CoIr3(11-20) slab [No. 166], 8.0 Å film | r2SCAN | density of states within about 0.2 eV of the Fermi energy 1.142 states/eV per atom | degree of spin polarisation around E_F -17.07 % | largest local spin magnetic moment μ_spin 2.180 Bohr magnetons
Ti3Pd2PtIn3 [P-62m] | r2SCAN | density of states within about 0.4 eV of the Fermi energy 0.459 states/eV per atom | degree of spin polarisation around E_F 23.33 % | VRH shear modulus G 52.45 GPa | Young's modulus E in the Hill approximation 139.4 GPa | single-crystal elastic constant C11 226.6 GPa | single-crystal elastic constant C12 115.3 GPa
InSc4YN6 [No. 6], neutral nitrogen vacancy (next to 1 In and 5 Sc), 24-atom cell | r2SCAN | calculated largest eigenvalue gap in the neighborhood of the Fermi level 0.755 eV | calculated HOMO-LUMO energy gap ΔE_HL 0.000 eV
Al2Co2Ti(110) slab [No. 107], 11.9 Å film | r2SCAN+rVV10 | calculated band gap 0.00 eV
CuMgP(110) slab [No. 216], 4.1 Å film | r2SCAN | specific surface energy 0.77 J/m²
Ta3TiRu4 [Im-3m] | SevenNet-0 (machine-learned potential) | VRH shear modulus G 21.80 GPa | Young's modulus E in the Hill approximation 63.49 GPa | maximum zone-centre vibrational frequency of the computational cell 130.6 1/cm | ν_VRH 0.456 | longitudinal wave speed c_L in a polycrystal 4.541 km/s | transverse acoustic velocity v_T in polycrystalline form 1.288 km/s
ordered CdSe0.2Te0.8(100) slab [No. 119], 9.1 Å film | PBEsol | ionisation energy 5.31 eV
CoPtNi3 [R3m], (11-20) surface, 7.7 Å film | LDA | WF 4.67 eV
AgRuO4(010) slab [No. 2], 4.8 Å film | HSE12s (remark: doubtful) | calculated direct band gap 0.304 eV
GaInAg2O4 [No. 164], phosphorus substituting for oxygen (next to 1 Ag and 3 Ga), 1 in 16 | HSE06 | calculated largest eigenvalue gap in the neighborhood of the Fermi level 0.531 eV | calculated HOMO-LUMO energy gap ΔE_HL 0.000 eV | M_tot per cell 1 Bohr magnetons | largest local spin magnetic moment μ_spin 0.302 Bohr magnetons
SnIn2Rh2(101) slab [No. 127], 11.4 Å film | r2SCAN | specific surface energy 1.11 J/m²
NiRu2Mo(100) slab [No. 44], 4.1 Å film | PBEsol | specific surface energy 3.02 J/m²
In9Y2Ca [No. 123], neutral oxygen interstitial, 24-atom cell | PBEsol | density of states within about 0.4 eV of the Fermi energy 0.411 states/eV per atom
WTaZr3C5 [No. 8], neutral tantalum-on-zirconium antisite defect (site 3 of 3), 30-atom cell, from the pure elements | vdW-DF-C09 (remark: doubtful: it includes the strain energy of another functional's geometry) | E_f 0.55 eV
Sc4FeRh3 [I4/mmm], (100) surface, 6.7 Å film | r2SCAN | density of states within about 0.2 eV of the Fermi energy 0.709 states/eV per atom | degree of spin polarisation around E_F -23.45 % | largest local spin magnetic moment μ_spin 2.828 Bohr magnetons
delafossite silver aluminium oxide [No. 166] | TASK | median energy of optical transitions 6.095 eV